DFT results

Calculations on TaCoNiPt (space group F4̄3m, cubic) with HSE12s yield a near-Fermi-level density of states (DOS, window half-width ≈ 0.2 eV) of 0.487 states/eV per atom and an average electron speed at the Fermi level of 3.322 10⁵ m/s.